First-principles data

| crystal | symmetry | functional | CBM effective mass [m0] |
|---|---|---|---|
| triclinic NbS2BrCl | #2 | r2SCAN+rVV10 | 1.60 |
| Na2HoPuTe4 | P2/m | r2SCAN+rVV10 | 9.20 |
| MnSnTeO6 | P-31c | r2SCAN+U | 0.34 |
| SrNiF4 | Cmcm | r2SCAN+U | 11.00 |
| rhombohedral Na4Dy3PuS8 | #166 | r2SCAN meta-GGA | 8.10 |
| cubic Fr2TlCuF6 | #225 | r2SCAN meta-GGA | 7.90 |
| trigonal LiAgNpBr6 | #163 | r2SCAN+rVV10 | 18.00 |
| tetragonal LiMgInF6 | #102 | r2SCAN meta-GGA | 0.64 |